Calculated properties

r2SCAN gives ZnLaAg2 (space group R-3m) a compression modulus of 66 GPa.

rev-vdW-DF2 predicts that PtS2 (space group R-3m) (-2.4% biaxial strain in the (0001) plane) has a relative change in the (0001) interplanar spacing of 3.973 %.

r²SCAN+rVV10 predicts that Mg2Hg2Zn3Te7 (space group R3m) has a harmonic average of the effective mass of holes over crystal directions of 0.219 m0.

evGW0@r²SCAN predicts that KNaCdTe2 (space group I-4m2) (on the lattice of KNaHgTe2) has a calculated bandgap of 2.1 eV.

PBEsol gives In2AsN (space group No. 123) (at p = 8 GPa) (remark: without LO-TO splitting) a highest-frequency Γ mode without LO–TO splitting of 292 1/cm.

vdW-DF3-opt2 gives PbCs2F6 (space group No. 164) (remark: without LO-TO splitting) a highest-frequency Γ mode without LO–TO splitting of 475 1/cm.

HSE06 predicts that HgF2 (mercuric fluoride) (space group No. 62) (uniaxial [100] strain of +3%) has a unit-cell parameter a of 6.058 Å, a cell length b of 3.722 Å, a theoretical density of 9.741 g cm⁻³, a mean nearest-neighbour (NN) spacing of 2.338 Å, a minimum distance from F to its nearest neighbors of 2.334 Å and a longest F–X distance (X = first-shell neighbor) of 2.428 Å.

PBEsol predicts that GaRu2Ge (space group No. 225) has a frequency of the lowest Γ-point optical mode (negative values denote imaginary frequencies) of 171.6 1/cm.

SCAN gives LiVOsSi (space group F-43m) a formation energy from the elements of -0.6 eV atom⁻¹.

r2SCAN predicts that AlGaPd2Cd4 (space group No. 187) (at the lattice parameters of Mg4Pd2GaAl) has a bulk resistivity at room temperature of 8 μΩ cm.

MACE-MPA-0 (machine-learned potential) gives Al4Cu3Ru (space group No. 65) a compression modulus of 149 GPa.

PBEsol predicts that BaSi6N8O (space group No. 44) (at p = 3 GPa) has a volume of 12 Å3/atom.